Simulation summary

melt-quenched amorphous InGaZnO₄ (quench rate 3 K/ps), O atom (bonded to 1 Ga and 2 Zn; 2.75 Å from the defect) at interstitial H (charge +1; as a hydroxyl; nearest metals Zn at 2.6 Å, Ga at 2.6 Å, Zn at 2.7 Å, In at 2.8 Å and In at 3.2 Å)
functional: r²SCAN
remark: not checked against measurements; a learned potential made the glass; includes a lasting rearrangement of the glass; without the cell's charged background, about 0.2 eV higher per unit of positive charge; with the core hole its sign may differ
initial-state O 1s binding-energy shift (relative to its element's mean in the defect-free film): -0.16 eV
initial-state O 1s binding-energy shift (relative to the same atom without the defect): 0.28 eV